Q: What does ωB97M-V/SMD//B3LYP-D4 give for the aqueous cleavage of the Si-Sb bond of SiH2(OH)-SbH2 (a cluster model of antimony-doped silicon) by water (helped by NH3) (1 M etchant, 3 more waters treated explicitly, associative channel) (remark: this method missed its lab check)?
A: The gas-phase electronic term ΔE‡_gas of the Gibbs energy of activation at 25 °C is 18.1 kJ mol⁻¹, the continuum solvation term of the activation Gibbs energy ΔG‡ at 25 °C is -34.4 kJ mol⁻¹, the zero-point correction to the Gibbs free energy barrier at 25 °C is 15.9 kJ mol⁻¹, the thermal correction to ΔH‡ at 25 °C (ZPE not included) is -3.6 kJ mol⁻¹ and the −TΔS contribution to ΔG‡ at 25 °C is 58.7 kJ mol⁻¹.

Task: estimate the r2SCAN+rVV10 result for a shorted capacitor of polar (Pca21) ZrO2 (111) between Ru(0001) electrodes (6 cation planes thick, hcp Ru strained to fit the film, abrupt single-domain model, polarization counted from cubic fluorite, with 1/2 O removed and 1/2 F added for each outermost cation at its top interface, polarized toward the top interface, planes counted from the interface that the polarization points away from) (remark: not checked against measurements).
Answer: layer-resolved density of states at EF for cation layer 1 0.094 per eV per cation, layer-resolved density of states at EF for cation layer 2 0.0051 per eV per cation, layer-resolved density of states at EF for cation layer 3 0.00029 per eV per cation, layer-resolved density of states at EF for cation layer 4 0.00030 per eV per cation, layer-resolved density of states at EF for cation layer 5 0.0068 per eV per cation and layer-resolved density of states at EF for cation layer 6 0.16 per eV per cation

Q: What does r2SCAN on HSE06 geometries give for a defect pair of Sn incorporated on the Ga sublattice and Fe incorporated on the Ga sublattice in gallium mononitride (GaN) (charge +1, spin 5/2, about Cs symmetry, nucleus: Ga with 4 N at 1.95 Å, 3.18 Å from the atom with the most spin)?
A: The e²qQ/h for ⁶⁹Ga is 2.27 MHz and the spin-up minus spin-down electron count in the atom's Voronoi cell is 0.011 electrons.

Task: estimate the hybrid DFT (HSE06) result for O on N's site next to a vacancy of B in h-BN (space group P63/mmc) (at the measured lattice, charge -1, spin 1/2, about C2v symmetry, nucleus: B with 3 N at 1.39 to 1.47 Å, 1.39 Å from the atom with the most spin, mean of 2 alike).
Answer: CQ(¹¹B) 3.60 MHz, nuclear quadrupole coupling asymmetry η 0.38, spin-up minus spin-down electron count in the atom's Voronoi cell -0.005 electrons, PAW-sphere s spin population of the atom -0.002 electrons and local p-channel spin population (PAW-sphere projection) -0.008 electrons

Task: estimate the DFT (PBEsol) result for Cl solute at the (20-21)[1-210] symmetrical tilt grain boundary in hcp Ru (solute concentration at the boundary of 1 atom/0.72 nm²) (remark: only its sign in r2SCAN was checked against measurements).
Answer: Rice-Wang change in work of separation per solute atom, solute left in its as-cleaved position (negative if embrittling) -3.72 eV

Q: What does hybrid DFT (HSE06) give for a defect pair of Mg incorporated on the Ga sublattice and In incorporated on the Ga sublattice in monoclinic gallium sesquioxide (charge 0, spin 1/2, on the Ga site with 6 O at a mean 2.00 Å and the Ga site with 6 O at a mean 2.00 Å, about C1 symmetry, nucleus: O with 2 Ga at 1.80 to 1.82 Å and 1 Mg at 1.97 Å, 2.87 Å from the atom with the most spin)?
A: The local p-channel spin population (PAW-sphere projection) is 0.025 electrons.

Q: What does DFT (r2SCAN) give for an O atom (neighbours Ga at 1.87 Å (which has 4 O), Ga at 1.91 Å (3 O), In at 2.20 Å (6 O); 1.95 Å from the defect) at an O vacancy holding one H (charge -1; as H on metal; the missing O was bonded to 3 Ga; nearest metals Ga at 1.6 Å, Ga at 1.8 Å, Ga at 2.5 Å, Ga at 3.4 Å and Ga at 3.6 Å) in amorphous In-Ga oxide (In:Ga = 1:5) (remark: such values missed their lab check; a learned potential made the glass; metals trap two of the electrons, and in HSE06 such forms are almost never as stable as charge +1)?
A: The nuclear quadrupole coupling constant C_Q of ¹⁷O is 4.97 MHz and the asymmetry parameter of the nuclear quadrupole interaction is 0.31.

Q: What does rev-vdW-DF2 give for an ordered monolayer of the phosphonic acid C11H25O4P (R-PO(OH)2 → RPO3H* + H*, R = 11-hydroxyundecyl, H* on a surface anion) on uncoated rutile-phase SnO2(110) (4.66 × 10¹⁴ molecules/cm², 2 per cell) (remark: sensitive to the slab's thickness; not every molecule is bonded to the surface; a proton has passed between the heads, so the equation gives their average form)?
A: The number of tail bonds in the gauche conformation is 0 per cell, the mean count of surface attachment bonds is 1 per molecule and the mean d(O_mol–Sn_surf) is 2.08 Å.

Task: estimate the HSE06 on r2SCAN geometries result for an O atom (bonded to 5 Zn; to 4 Zn without the defect; 2.70 Å from the defect) at an O vacancy (charge 0; the missing O was bonded to 4 Zn; nearest metals Zn at 1.6 Å, Zn at 1.8 Å, Zn at 1.8 Å, Zn at 2.2 Å and Zn at 2.7 Å) in amorphous indium zinc oxide with an atomic In:Zn ratio of 1:5 (remark: such values missed their lab check; a learned potential made the glass; it may ionize in a larger cell).
Answer: nuclear quadrupole coupling constant C_Q of ¹⁷O 3.04 MHz

Q: What does PBEsol ΔSCF on r2SCAN+rVV10 geometries give for a B atom (bonded to 3 H, and to O of the surface) of intact adsorbed BH3 on α-SiO2(0001) (quartz) with 9.7 geminal Si–OH groups per nm² (at a coverage of 0.70/nm²) (remark: its lab check passed, but had no case like this)?
A: The binding energy Eb of the boron 1s level with respect to the vacuum level of the surface without adsorbates (calibrated to one measured line) is 194.83 eV.

Task: estimate the DFT (r2SCAN) result for a defect pair of In incorporated on the Zn sublattice and Cl incorporated on the Se sublattice in zinc monoselenide (ZnSe) (most stable configuration of each charge state) (remark: the pair may not be bound; not checked against measurements).
Answer: lowest of the three principal elastic dipole components, charge +2, Fermi level pinned to the VBM (positive = lattice dilation) 8.8 eV, middle eigenvalue of the elastic dipole tensor, charge state +2, EF at the valence band maximum (positive for lattice expansion) 9.7 eV and maximum eigenvalue of the elastic dipole tensor Pij for q = +2 and EF = E_VBM (positive = expansive) 9.7 eV

Task: estimate the PBEsol on r2SCAN geometries result for vacancy-assisted Ca migration in ruthenium monosilicide (RuSi) (space group Pm-3m, No. 221) (substituting for Si, as a complex with a vacant Si site) (remark: the same calculation in r2SCAN missed its lab check; may not be converged with the cell's size).
Answer: activation energy of diffusion at a fixed vacancy concentration 2.61 eV

Task: estimate the TASK on r2SCAN+rVV10 geometries result for 2H-MoSe2:C (P63/mmc, [C] = 6.7×10²⁰ cm⁻³, 2.08% of Se sites) (bulk layered material, ordered neutral dopants, lattice constants fixed at pristine r2SCAN+rVV10 values, SOC neglected) (remark: not checked against measurements).
Answer: theoretical host bandgap before doping 1.223 eV

Q: What does PBE0-D3(BJ) on r2SCAN+rVV10 geometries give for the reaction Zr-O + H2 → Zr-H + H-O of one molecule with one Zr-O bond in amorphous Zr2Al2O7 (at one 2.21 Å bond picked as typical, with the attacked Zr bonded to 7 O, and the leaving O to 2 Al and 1 Zr at angles of 97° and 139° to the bond) (remark: not checked against measurements; a learned potential made the glass; the search is unsure in glasses with a metal)?
A: The energy of the pre-reaction complex relative to the gas-phase molecule and the bare glass is 0.94 eV.

Q: What does rev-vdW-DF2 give for WCl5/CH3-covered tetragonal WSi2(112) (Si-terminated, 4.8 CH3/nm²) (simulation cell of 1.24 nm² in the surface plane) (remark: an adsorbed state may be short-lived)?
A: The net QTAIM charge on the adsorbate is -0.37 e, the Δφ on adsorption is 1.19 eV and the highest harmonic wavenumber of the adsorbate is 388 1/cm.

Q: What does LAK on r2SCAN geometries give for a Zn atom (bonded to 3 O; to 4 O without the defect; 2.41 Å from the defect) at an O vacancy holding one H (charge +1; as H on metal; the missing O was bonded to 2 Ga and 2 Zn; nearest metals Ga at 1.8 Å, Ga at 2.1 Å, Zn at 2.4 Å, Zn at 2.4 Å and Zn at 3.5 Å) in amorphous gallium zinc oxide with an atomic Ga:Zn ratio of 1:1 (remark: such values missed their lab check; a learned potential made the glass)?
A: The C_Q(⁶⁷Zn) is 54.1 MHz.

Q: What does HISS + one-dimensional multiphonon theory with HSE06 coupling give for Si incorporated on the Al sublattice in α-aluminum(III) oxide (μ_tot(q = +1) = 0 μB, μ_tot(q = 0) = 1 μB) (remark: one charge is never the lowest (negative U); from an extrapolated curve; other routes probably dominate; such values missed their lab check badly, and real capture can be far faster)?
A: The direct MPE electron capture cross section at 300 K (initial charge +1) is 7.7e-18 cm².

Task: estimate the r2SCAN+rVV10 result for a slab model of the orthorhombic Pca21 ZrO2 (001) surface (free-standing, 6 cation layers) (polar axis ∥ c, per 1×2 cell of 53 Å²: 2 OH⁻ on the positive face, 2 H⁺ on the negative face, 1 Sr-for-Zr substitutions, 1 O vacancy, with Sr in the surface cation layer at the positive end of the polarization) (remark: not checked against measurements).
Answer: mean change on doping in the bond vectors of cation layer 1, counted from the polarization's positive face 0.92 Å, mean change on doping in the bond vectors of cation layer 2, counted from the polarization's positive face 0.25 Å, mean change on doping in the bond vectors of cation layer 3, counted from the polarization's positive face 0.08 Å, mean change on doping in the bond vectors of cation layer 4, counted from the polarization's positive face 0.03 Å, mean change on doping in the bond vectors of cation layer 5, counted from the polarization's positive face 0.02 Å and mean change on doping in the bond vectors of cation layer 6, counted from the polarization's positive face 0.01 Å

Task: estimate the DFT (r2SCAN) result for Co-for-Ni substitution at the Σ9 (221)[1-10] STGB of CsCl-type NiAl (Ni substitutional site, 2.7 Å off the boundary plane, 1 solute/0.74 nm²) (remark: not checked against measurements).
Answer: impurity segregation energy with respect to a substitutional lattice site in bulk NiAl (negative if bound) 0.19 eV

Q: What does DD-PBE0 on HSE06 geometries give for Sc incorporated on the Mg sublattice in magnesium monoxide (MgO) (charge 0, spin 1/2, about D4h symmetry, nucleus: Mg with 6 O at 2.10 to 2.11 Å, 2.98 Å from the atom with the most spin, mean of 4 alike)?
A: The ²⁵Mg quadrupolar coupling constant CQ is 0.91 MHz and the spin-up minus spin-down electron count in the atom's Voronoi cell is 0.010 electrons.

Task: estimate the DFT (r2SCAN) result for Pmc2₁ MgZnO2 with an W-for-Mg substitution level of 3.12% (6.6×10²⁰ cm⁻³) (ordered-alloy crystal, periodically repeated neutral dopant, fixed undoped r2SCAN cell, mirror-only (m) site, no spin–orbit coupling) (remark: not checked against measurements; another form is close in energy, and other methods may prefer it).
Answer: shift ΔE of the lowest CBM-derived majority-spin level upon doping -0.563 eV, share of spectral weight held by the lowest level resulting from the splitting of the majority-spin CBM 29 %, doping-induced shift of the second-lowest majority-spin CBM sublevel -0.518 eV, spectral weight of level 2 (second-lowest in energy) of the split conduction band edge, majority spin 17 %, doping-induced shift of the third-lowest level into which the conduction band edge splits, majority spin 0.317 eV and SW of the third-lowest conduction-band-edge sublevel, majority spin 53 %

Task: estimate the ωB97M-V//ωB97X-D3(BJ) result for gaseous SbH(iPr)2 (name: hydridodiisopropylantimony) (remark: not checked against measurements).
Answer: first vertical ionization energy 8.23 eV and AIE 7.77 eV

Q: What does r2SCAN with semicore states give for a Ga atom (bonded to 5 O at 1.90 to 1.99 Å) in amorphous In-Ga-Zn oxide (In:Ga:Zn = 1:2:1) (defect-free, quenched sample 6) (remark: such values missed their lab check; a learned potential made the glass)?
A: The ⁷¹Ga QCC (C_Q) is -14.6 MHz.

Q: What does PBE0-D3(BJ)/SMD//B3LYP-D4 give for the wet-etch step in which HF2⁻(aq) cleaves the Zn-O bond of Zn(OH)(H2O)2-OZn(OH)(H2O)2 (a cluster standing in for IGZO, ITO or another oxide of In, Ga, Zn or Sn) (3 additional explicit H₂O, etchant at 1 mol L⁻¹, path starting with binding of the new group at the metal center) (remark: this method missed its lab check; the change with temperature is unreliable; the metal has fewer neighbors than in many solids, so may react far more easily than its film; the metal may hold too few waters; ωB97M-V's barriers on metals are below measured ones; forms with a further bridge, which can be much lower, were left out)?
A: The per-bond log10 TST rate (rate in s⁻¹) for 1 M etchant at T = 80 °C is 5.1.

Task: estimate the rev-vdW-DF2 on r2SCAN+rVV10 geometries result for the reaction Ta-O + CH3OH → Ta-OCH3 + H-O of one molecule with one Ta-O bond in vitreous Ta2O5 (for one representative 2.11 Å Ta–O bond, attacked Ta coordinated by 6 O, leaving O by 3 Ta, at 104° and 127° to the breaking bond) (remark: barely checked against measurements; a learned potential made the glass; other bonds change too; probably about 0.2 eV too low, to judge by coupled cluster on molecules; the search is unsure in glasses with a metal; the attacked bond doesn't fully break; includes a lasting rearrangement of the glass).
Answer: ETS (vs. free gas + empty glass) 2.22 eV

Task: estimate the r2SCAN+rVV10 on rev-vdW-DF2 geometries result for an ordered monolayer of the carboxylic acid C7HF5O2 (R-COOH → RCOO* + ½ H2, R = pentafluorophenyl) on clean Ir(111) (remark: this kind of calculation missed its lab check).
Answer: surface coverage that minimizes the energy per molecule (out of 2.62, 3.14 and 3.93) 3.93 molecules/nm²

Q: What does r2SCAN on HSE06 geometries give for Bi on Si's site in diamond cubic Si (space group Fd-3m) (charge 0, spin 1/2, about Td symmetry, nucleus: Si with 4 Si at 2.36 Å, 3.86 Å from the atom with the most spin, mean of 12 alike) (remark: the cell is far too small for this state)?
A: The spin-up minus spin-down electron count in the atom's Voronoi cell is 0.010 electrons.

Task: estimate the LC-ωPBE-D3(BJ)/SMD//B3LYP-D4 result for the aqueous cleavage of the Si-H bond of Si(SiH3)(OH)2-H (a cluster model of silicon) by water (helped by H3PO4) (3 further explicit waters, etchant at 1 mol/L, associative path) (remark: this method missed its lab check; the change with temperature is unreliable).
Answer: per-bond log10 TST rate (rate in s⁻¹) for 1 M etchant at T = 80 °C -2.2 and per-bond log10 TST rate (rate in s⁻¹) for 1 M etchant at T = 160 °C -1.2

Task: estimate the PBE0-D3(BJ)/SMD//B3LYP-D4 result for SiCN etching by aqueous HF2⁻ plus NH4⁺ (cluster Si(CH2SiH3)(OH)2-NHSiH3, Si-N bond broken) (with 3 extra water molecules treated explicitly, 1 mol L⁻¹ preassembled etchant, via an associative pathway) (remark: this method missed its lab check; ωB97M-V's Si-N barriers are far below those from measured etch rates).
Answer: largest free energy barrier at 25 °C measured from the reactants or any preceding minimum 62.3 kJ mol⁻¹ and per-bond log10 TST rate (rate in s⁻¹) for 1 M preassociated etchant at T = 25 °C 1.9

Task: estimate the DD-r2SCAN result for Nb incorporated on the Ga sublattice in gallium monophosphide (GaP) (μ_tot(q = 0) = 2 μB, μ_tot(q = -1) = 1 μB) (remark: the spin is unsure).
Answer: acceptor level (−/0) above Ev 2.20 eV and acceptor level (−/0) below Ec 0.15 eV

Q: What does CCSD(T)//ωB97X-D3(BJ) give for the gas-phase formation of W(CH3CH2O)F5 and HF from WF6 and CH3CH2OH by protonolysis (remark: the same calculation in ωB97M-V missed its lab check on activation energies; its basis overbinds saddles with such heavy atoms, so the barrier is probably too low)?
A: The enthalpy of activation at 298 K (singlet pathway, from separated reactants) is 44.7 kJ mol⁻¹.

Q: What does RPBE//rev-vdW-DF2 give for the splitting of surface-bound CH2CCHC(CH2)OH into surface-bound CH2CCHC(CH2)O and one hydrogen adatom on the nickel/silicon-terminated (010) face of NiSi (b the shortest axis, c the longest) (remark: not checked against measurements)?
A: The reaction energy E_rxn, non-interacting separate adsorbates is -0.48 eV.